Simulation summary

Crystal	Space group	Theory	Result
orthorhombic Cu₆Zn₆In	No. 71	r2SCAN	nearest-neighbour Cu–Cu distance 2.46 angstrom; dNN(Cu–Zn) 2.48 angstrom; nearest-neighbour Zn–Zn distance 2.57 angstrom; dNN(Zn–In) 2.89 angstrom
KSbS3	P21	HSE06	calculated smallest valence-to-conduction band separation at the same k-point 2.47 eV; calculated band gap including spin-orbit coupling 2.40 eV; calculated smallest direct gap including spin–orbit coupling (SOC) 2.43 eV
cubic KYb₃F₁₀	-	r2SCAN	magnetic moment 0.21 μ_B/atom
orthorhombic GdFeB₄	No. 55	r2SCAN	site-projected magnetic moment of Gd 6.96 μB; site-projected magnetic moment of Fe -1.74 μB
orthorhombic Y₃BiSb₂	No. 71	r²SCAN+rVV10	mean atomic volume 30.1 Å^3/atom
monoclinic CsRb₂AsF₆	No. 14	r2SCAN	mean Bader basin volume V_Bader of Cs 35.9 Å³; mean Bader basin volume V_Bader of Rb 27.1 Å³; mean Bader basin volume V_Bader of As 11.1 Å³; mean Bader basin volume V_Bader of F 17.6 Å³
rhombohedral Rh₂AuGe₄	No. 166	r2SCAN	calculated band gap 0.00 eV
tetragonal ScFeRu₄Ga₂	No. 123	r2SCAN	compression modulus 208 GPa